DFT results

[optB88-vdW//rev-vdW-DF2] decomposition of surface-bound CH3C(CH2)CH3 to surface-bound CH3CCH3 and CH2 on silicon-terminated tetragonal WSi2(112) (remark: the same calculation in rev-vdW-DF2 missed its lab check): intrinsic activation energy of the surface step, from the adsorbed reactant = 1.58 eV, ETS relative to the gas-phase reactant = 0.32 eV